According to G0W0@ωB97X-D3(BJ)//ωB97X-D3(BJ), gaseous GaBr3(py) (name: tribromo(pyridine)gallium) (remark: not checked against measurements) has an ionization energy of occupied level 8, counted from the highest, degenerate levels grouped of 12.4 eV, an ionization energy of occupied level 9, counted from the highest, degenerate levels grouped of 14.4 eV, an ionization energy of occupied level 10, counted from the highest, degenerate levels grouped of 14.4 eV, an ionization energy of occupied level 11, counted from the highest, degenerate levels grouped of 15.3 eV, an ionization energy of occupied level 12, counted from the highest, degenerate levels grouped of 16.3 eV and an ionization energy of occupied level 13, counted from the highest, degenerate levels grouped of 17.4 eV.
At the PBEsol ΔSCF on r2SCAN+rVV10 geometries level, a C atom (in C2H5; bonded to 2 H and C, and to Ga of the surface) of reacted ZnEt2 (split into C2H5Zn (on Ga and O) and C2H5 (on Ga)) on bare β-Ga2O3(010) (coverage 0.73 per nm²) (remark: its lab check passed, but had no case like this; the surface is metastable, as it has a lower form; other products may be lower) shows a C 1s BE (vs. E_vac of the adsorbate-free surface, one-point calibration to experiment) of 289.57 eV.
According to RPBE//rev-vdW-DF2, SiHCl3 adsorbed on Si-terminated PtSi(011) (axes b < a < c) precovered with 17.7 Pt per nm² (1.58 nm² cell) (remark: the same calculation in rev-vdW-DF2 missed its lab check on clean surfaces; an adsorbed state may be short-lived; it may split as it lands) has a surface binding energy of the adsorbate, Eb (negative if bound) of 0.31 eV.
At the r²SCAN level, ruthenium diffusing interstitially in wurtzite beryllium monoxide (space group P6_3mc, #186) (path: the lowest for long-range travel within one plane, charge +1) (remark: a rival form or path lies close; the supercell may bias an open shell's anisotropy; a doubtful electronic state; not checked against measurements) shows an Em(ΔV/V0 = -1.5%, hydrostatic strain) of 1.175 eV, an Em(ΔV/V0 = +1.5%, hydrostatic strain) of 1.208 eV, a migration energy at +2% biaxial strain in the (001) plane of 0.984 eV, a lowest migration barrier over all orientations with uniaxial stress along [100] giving -1% strain of 1.223 eV and a lowest migration barrier over all orientations with uniaxial stress along [100] giving +1% strain of 1.097 eV.